DFT (LDA) run on Hg2Zn2Se3Te (Pm, no. 6), +1.2% uniaxial strain along [100] finished: cell volume per atom = 26.6 Å³/atom
PBE0 run on Ga6P2AsSb3 (Pmm2) finished: calculated band-gap energy = 1.59 eV
rSCAN run on CrInCN (P4/mmm, no. 123) (remark: doubtful: it includes the strain energy of another functional's geometry) finished: E_form = 0.56 eV per atom
DFT-PBEsol run on NiCoGeSi (Pmm2, no. 25) finished: cell volume per atom = 11.8 Å³/atom
revPBE+D3(BJ) run on Be3SbBi (Pmm2, no. 25) finished: near-Fermi-level density of states (DOS, window half-width ≈ 0.2 eV) = 0.117 states/eV per atom
AM05 run on Zr2TiN3 (P-3m1, no. 164), on the lattice of HfZr2N3 finished: calculated band-gap energy = 0.00 eV
DFT-PBE run on Pd2SrGe2 (I4/mmm, no. 139) finished: cell volume per atom = 20.4 Å³/atom
DFT (LDA) run on AlInS3 (R32, no. 155) finished: Debye temperature Θ_D from the average sound velocity = 380.2 K
DFT (LDA) run on CrKCsF6 (F-43m, no. 216) finished: density ρ = 3.901 g/cm³, mean distance to the closest neighbouring atom = 2.067 Å, cell length a = 8.318 Å, ⟨d_NN⟩ (Cr site, 6-fold coordination) = 1.814 Å
DFT-PBE run on ordered Mg0.5Zn0.5O (P-4m2, no. 115) finished: CBM effective mass = 0.26 m0
DFT-r2SCAN run on Sc2Se3 (Pnma, no. 62), +2% biaxial strain in the (100) plane, other dimensions held finished: calculated band-gap energy = 0.60 eV [measured: unstrained Sc2Se3 (Fddd): band gap 2.13 eV]
DFT (LDA) run on WVNbS8 (Cm, no. 8) finished: near-Fermi-level density of states (DOS, window half-width ≈ 0.4 eV) = 0.330 states/eV per atom
B3LYP run on Na2SiBrI5 (I4mm, no. 107) finished: calculated min. direct gap = 1.381 eV
PBE0@PBE run on In2TeSe (Cm) finished: calculated min. direct gap = 1.294 eV
DFT-PBE run on PdLi2 (P6/mmm, no. 191) finished: near-Fermi-level density of states (DOS, window half-width ≈ 0.2 eV) = 0.242 states/eV per atom, average v_F = 8.360 10⁵ m/s
MACE-MPA-0 (machine-learned potential) run on Li2MnNb3O8 (R3m) finished: cell volume per atom = 12.1 Å³/atom